r2SCAN with a full core hole run on InGaZnO4 in the amorphous state, O atom (neighbours Zn at 1.91 Å (which has 4 O), In at 2.09 Å (5 O), In at 2.18 Å (6 O), In at 2.27 Å (6 O)), non-defective cell, melt-quench realization 4, spectrum broadened by 1 eV, photon energies calibrated using the experimental ZnO peak (remark: not checked against measurements; a learned potential made the glass) finished: O K-edge absorption cross section at the 1st of 3 peaks = 1.29 Mb, X-ray absorption cross-section σ at the 2nd of 3 O K-edge peaks = 0.84 Mb, oxygen K-edge X-ray absorption cross section at peak 3 of 3 = 0.70 Mb
r2SCAN with half a core hole run on amorphous oxide with a metal composition of In:Ga:Zn = 1:1:4, O atom (of a hydroxyl; neighbours Ga at 1.92 Å (which has 4 O), Zn at 2.09 Å (4 O), Zn at 2.14 Å (4 O); H at 1.004 Å; 1.0 Å from the defect) at interstitial H (charge +1; as a hydroxyl; nearest metals Ga at 2.5 Å, Zn at 2.5 Å, Zn at 2.5 Å, Zn at 2.6 Å and Zn at 2.9 Å), 1 eV broadening, energies calibrated against the measured ZnO peak (remark: not checked against measurements; a learned potential made the glass) finished: O K-edge absorption cross section at the 1st of 2 peaks = 1.31 Mb, X-ray absorption cross-section σ at the 2nd of 2 O K-edge peaks = 1.55 Mb